Calculated properties

1. (11-20)-oriented ordered AlP0.5As0.5 surface [No. 156], thickness t = 7.9 Å: GGA-PBEsol electron affinity (EA) 4.00 eV
2. Ga2TeSe [P63mc], sheet, 2 layers: PBE+D3(BJ) (remark: doubtful) electron affinity (EA) 4.55 eV
3. (001)-oriented ordered Sn0.25Si0.25Ge0.5 surface [No. 12], hydrogen-terminated film, 21.3 Å thick: GGA-PBE electron affinity (EA) 4.18 eV
4. rock-salt YN [Fm-3m], (001) surface, 14.6 Å film: HSE06@PBE electron affinity (EA) 2.62 eV
5. (11-20)-oriented TlBiSeTe surface [No. 160], thickness t = 4.3 Å: HSEsol electron affinity (EA) 3.41 eV
6. lead diiodide (PbI2) [No. 136], (001) facet, thickness t = 7.1 Å: GGA-PBE electron affinity (EA) 4.05 eV
7. (001)-oriented ordered Sc0.5In0.5N surface [No. 141], thickness t = 9.1 Å: GGA-PBEsol electron affinity (EA) 3.62 eV
8. (11-20)-oriented In2BAs3 surface [No. 156], thickness t = 8.1 Å: PBE+D3(BJ) electron affinity (EA) 4.11 eV
9. (100)-oriented Rh2O3(II)-type aluminium oxide surface, thickness t = 7.1 Å: r²SCAN electron affinity (EA) 1.73 eV [lab value: Al2O3 (phase not stated): electron affinity 1.92 eV]
10. (110)-oriented zinc-blende gallium(III) arsenide surface [No. 216], thickness t = 4.1 Å: GGA-PBE electron affinity (EA) 3.74 eV [lab value: electron affinity 4.07 eV (single crystal, (110) face, photoelectric threshold minus gap)]
11. (001)-oriented ZnSn2O5 surface [No. 63], thickness t = 5.2 Å: GGA-PBE electron affinity (EA) 6.06 eV
12. In3GaSe3S [Pm], sheet, 2 layers: r²SCAN (remark: doubtful) electron affinity (EA) 4.20 eV